DFT results

crystal; symmetry; case; method; phonon ⟨Γ/ω⟩ at 300 K (HSE06, BTE) [%]
HgFe2O4; Fd-3m; temperature: 300; Boltzmann equation in the hybrid HSE06; 4.02